Calculated properties

With DFT-LDA, we obtain for neutral H_i in trigonal Cd2Hg2Se3Te in P3m1 (32-atom supercell, referenced to the pure elements) (remark: doubtful: it includes the strain energy of another functional's geometry) a defect formation energy of 0.72 eV.
Calculations on neutral V_O (next to 1 Si and 2 Sn) in orthorhombic HfSn2SiO8 in Immm (24-atom supercell, referenced to the pure elements) with r2SCAN meta-GGA yield a defect formation energy of 3.92 eV.